Simulation summary

[DFT (PBEsol)] CaCoF4 (I41/a) (remark: doubtful): mean electron mass = 7.19 electron masses
[DFT (PBEsol)] Pb2In2KCs (P4mm, No. 99), neutral cesium antisite on the potassium site, 24-atom supercell, referenced to the pure elements: defect formation energy = -0.10 eV
[r2SCAN meta-GGA] MgZnSe2 (P3m1), Cl substituting for Se (next to 1 Mg and 3 Zn), 1 in 18: lattice constant a = 4.136 Å, lattice constant c = 6.699 Å, mean distance from the doped site to its 4 nearest neighbours = 2.680 Å, change in volume per atom = 1.422 %
[DFT (PBEsol)] Nb2Ti2ZrN5 (I4mm, No. 107): bulk modulus = 298 GPa
[r2SCAN meta-GGA] Co2La6N (C2/m, No. 12), (010)-oriented surface, film thickness 5.7 Å (remark: doubtful: it includes the strain energy of another functional's geometry): surface energy = 0.69 J/m²
[HSE06+D3(BJ)] BiI2Br (P1, No. 1): bulk modulus = 14 GPa
[r2SCAN meta-GGA] Mn2CoZn (P4mm), (110) surface, 4.0 Å film: net moment = 2.20 μB per atom
[r²SCAN+rVV10] Cs2MnF5 (P4/mmm), Co substituting for Mn, 1 in 4 (remark: not the ground state; doubtful: the moment doesn't fit the electron count, so bands are partly filled on this k-mesh): net spin moment of the cell = 14.73 μB, largest spin moment on one atom = 3.319 μB
[HSEsol] SnIn5 (R32, No. 155), (10-10)-oriented surface, film thickness 9.9 Å: calculated band gap = 0.00 eV
[DFT (PBEsol)] CdBa2H6 (I4/mmm, No. 139), indium-for-cadmium substitution, 1 of 5 replaced: substitution energy = 0.95 eV
[DFT (PBEsol)] GeO2 (germanium dioxide) (Pnma, No. 62), (100)-oriented surface, film thickness 9.7 Å: electron affinity = 4.48 eV
[r2SCAN meta-GGA] Ru6YP4 (P-6m2, No. 187), neutral phosphorus vacancy defect (6-fold site), 33-site supercell: mean outward shift of the defect site's first shell of neighbours = -0.003 Å, largest shift of a host atom = 0.061 Å